We ran r2SCAN+rVV10 on a single W adatom on Ru(0001) with Au in a quarter of its top layer (remark: the slab's magnetism may be an artefact; the added element's arrangement is assumed) and found that its energy change on exchange with a surface atom is -1.391 eV.
We ran r2SCAN+rVV10 on a Ta monomer on Al(100) (remark: a lower site may have been missed; the adatom is metastable, as it's lower once it enters or rearranges the surface; probably depends on the cell's size) and found that its energy change on exchange with a surface atom is -2.586 eV.
When an isolated Ru atom adsorbed on Mo(110) covered by two pseudomorphic Cu overlayers is calculated with r2SCAN+rVV10 (remark: the adatom is metastable, as it's lower once it enters or rearranges the surface; the adatom is partly embedded, or the surface buckles under it; probably depends on the cell's size; functionals disagree on its spin; the added element's arrangement is assumed), the energy change on exchange with a surface atom is 0.003 eV.
We ran r2SCAN+rVV10 on a single Ga adatom on Cu(110) and found that its energy change on exchange with a surface atom is 0.075 eV.
When a Ge monomer on Rh(110) is calculated with GGA-PBEsol, the energy change on exchange with a surface atom is 0.600 eV.